DFT results

crystal	symmetry	method	remark	highest zone-center phonon frequency [cm⁻¹]
ZnNiP	F-43m	PET-OMat-S (machine-learned potential)	without LO-TO splitting	268